With r²SCAN, we obtain for Ag₃Sn [Imm2, #44] an absorptive part of the interband relative permittivity at 3 eV of 6.9 and an absorptive part of the interband relative permittivity at 5 eV of 4.3.